DFT results

post-reaction complex of the ligand exchange InHF2 + BH3 → InH2F + BH2F in the gas phase, in the singlet electronic state / ωB97X-D3(BJ) / d(B–F) for the bond formed by the reaction 1.51 angstrom / MBO(B–F) for the bond formed during the reaction 0.69
precursor complex in the gas-phase ligand metathesis of WHF5 with BH3 giving WH2F4 and BH2F, in the singlet electronic state / ωB97X-D3(BJ) / d(B–F) for the bond formed by the reaction 2.82 angstrom / MBO(B–F) for the bond formed during the reaction 0.00